[r2SCAN, initial state alone] ScPdIn2 (I4/mmm), element: Pd: site-averaged Pd 3d5/2 BE (initial-state approximation) = 335.71 eV, maximum Pd 3d5/2 BE difference between sites (initial-state estimate) = 0.00 eV